Simulation summary

At the r2SCAN+rVV10 level, a lone Sn adatom at a square-microfaceted A step on Ti(0001) (remark: this method missed its lab check on metal adatoms) shows an adatom binding energy at the foot of the step, relative to the free atom (negative if bound) of -5.097 eV.